| formula | symmetry | method | remark | formation energy [eV per atom] |
|---|---|---|---|---|
| YCuSnSeS2 | Cc | optB88-vdW | doubtful: it includes the strain energy of another functional's geometry | -1.17 |
| TaNbInC | P-6m2 | AM05 | - | -0.49 |